We ran DFT-PBEsol on randomly placed W atoms on Al sites in CuAl2 (I4/mcm) (6.2 per 100 lattice sites, or 9% of the Al sites) and found that its typical W–W NN distance is 3.88 Å, its typical d_NN(W→Cu) is 2.65 Å, its typical d_NN(W→Al) is 2.58 Å, its typical Cu–Cu NN distance is 2.37 Å, its typical d_NN(Cu→Al) is 2.49 Å and its typical Al–Al NN distance is 2.70 Å.